Computed values

compound; space group; functional; mean Bader charge (Hf) [e]; mean Bader charge (Co) [e]; mean Bader charge (Ru) [e]; mean Bader charge (B) [e]
tetragonal HfCo2RuB; P4/mmm; DFT-r2SCAN; 1.74; -0.28; -0.76; -0.43